Q: What does r²SCAN+U give for the (100) face of spinel nickel orthogermanate?
A: The surface energy is 1.66 J/m².

Q: What does r²SCAN+rVV10 give for the (110) face of In2TeS2 in I41md?
A: The surface energy is 0.49 J/m².

Task: estimate the r²SCAN+rVV10 result for the (10-11) surface of ScZrS2 in P63/mmc.
Answer: surface energy 1.52 J/m²

Q: What does r²SCAN+rVV10 give for the (331) face of PbPd2Na in Fm-3m?
A: The surface energy is 0.80 J/m².